Computed values

Li6HfZr2N6 (P-31m) / r2SCAN / ρ$_{calc}$ 5.37 g/cm³ / formation energy with respect to competing phases 1 meV per atom / cohesive energy 5.06 eV/atom
Li2PrNdTe4 (P2/m) / r2SCAN / ρ$_{calc}$ 5.36 g/cm³ / formation energy with respect to competing phases 32 meV per atom
monoclinic Ba$_{5}$Ag$_{6}$C$_{32}$ (P2/m) / r2SCAN+rVV10 / ρ$_{calc}$ 4.34 g/cm³ / formation energy with respect to competing phases 38 meV per atom / cohesive energy 6.53 eV/atom / D(E$_{F}$) 0.23 per eV per atom
SrY3Si4 (Imm2) / r2SCAN+rVV10 / ρ$_{calc}$ 4.24 g/cm³ / formation energy with respect to competing phases 68 meV per atom / cohesive energy 5.05 eV/atom / D(E$_{F}$) 0.43 per eV per atom